According to r²SCAN, an O atom (bonded to 2 In and 2 Ga; 3.19 Å from the defect) at interstitial H (charge +1; as a hydroxyl; nearest metals In at 2.3 Å, Ga at 2.4 Å, In at 2.5 Å, Ga at 2.6 Å and Ga at 2.9 Å) in InGaZnO4 in the amorphous phase (remark: such values missed their lab check; a learned potential made the glass) has a quadrupole coupling C_Q of ¹⁷O of -1.37 MHz and a field-gradient asymmetry η of 0.59.